DFT results

Within HSE06@PBE, Cd5MgS3Se3 in Pm, #6 is found to have a calculated widest DOS gap near the Fermi level EF of 1.880 eV and a calculated HOMO-LUMO gap of 1.880 eV.
CdO3S3Zn5 in P3m1, #156 was studied in DFT-r2SCAN, where its hole conductivity effective mass (directional harmonic mean) equals 0.424 mₑ, its isotropic shear modulus μ (Hill approximation) equals 28.07 GPa, its Young's modulus E in the Hill approximation equals 76.73 GPa, its elastic tensor component C11 equals 138.0 GPa, its elastic tensor component C12 equals 74.94 GPa and its elastic tensor component C13 equals 67.44 GPa.